Computed values

H interstitial near the interface between HfO₂/SiO₂ and Si₀.₇₅Ge₀.₂₅(001) strained to Si, 0.3 Å into the amorphous SiO2 from interface 4, the lower (001) face of Si0.75Ge0.25 against SiO2, bonded to 1 O at charge +1, bonded to 1 Si at charge -1 by r2SCAN (remark: one site in one model; one charge is only metastable; its rebonding leaves an atom further out short of a bond; not converged with the cell's size; its depth differs with its charge; the same calculation in HSE06 missed its lab check) → (0/-1) charge transition level above the VBM of Si₀.₇₅Ge₀.₂₅ -0.81 eV
O_i near the SiO₂/Si₀.₇₅Ge₀.₂₅(001) interface, Si₀.₇₅Ge₀.₂₅ strained to Si, 1.9 Å deep in a-SiO₂ from interface 1, 1 Ge + 2 Si bonded in charge state +1, 2 Si bonded in charge state -2 by TASK (remark: one site in one model; one charge is only metastable; its depth differs with its charge; the same calculation in HSE06 missed its lab check) → (+1/0) charge transition level above the VBM of Si₀.₇₅Ge₀.₂₅ -2.08 eV